Calculated properties

formula  space group  case  theory  result
Bi2GeTe4  R-3m  (0001) surface, terminated by Te over Bi, from the bulk band edges  r2SCAN+rVV10  E_vac − E_CBM 4.28 eV
Co2Ni3Cu  P4/mmm  (100) surface, ending in half a plane of Co2Cu over 3 Ni  r²SCAN  specific surface energy 2.46 J m⁻²